| Crystal | Space group | System | Theory | Remark | Formation energy [eV/atom] |
|---|---|---|---|---|---|
| cubic Gd₃TiC | Pm3̄m | - | PBE | - | 0.09 |
| orthorhombic Ti₃PtPd₂Ge₃ | Amm2 | - | PBE | - | -0.71 |
| orthorhombic SnSi₃O₈ | Cmmm | - | PBE | - | -2.26 |
| monoclinic Pb₄ICl₇ | Pm | - | LDA | - | -1.28 |
| hexagonal Ga₂AlP₃ | P6₃mc | - | PBEsol+D3(BJ) | - | -0.41 |
| monoclinic Ce₃ZrO₈ | C2/m | - | MACE-MPA-0+D3(BJ) (machine-learned potential) | - | -3.64 |
| ScInGa2O6 | R3 | - | PBEsol | doubtful: it includes the strain energy of another functional's geometry | -2.23 |
| tetragonal Ba₂FeNbO₆ (barium iron niobate) | P4/mmm | relaxed from P4/mmm | LDA | not the ground state; doubtful: it includes the strain energy of another functional's geometry | -2.97 |